Computed values

According to PBE+D3(BJ), 1T-hafnium(IV) sulfide (+1.12% [1-100]/[0001] shear strain) (remark: doubtful) has a mean electron effective mass of 0.55 electron masses.

According to optB88-vdW, Ni3CdGe4O8 in Pm (remark: not the ground state; doubtful: it includes the strain energy of another functional's geometry) has a formation energy of -0.99 eV per atom.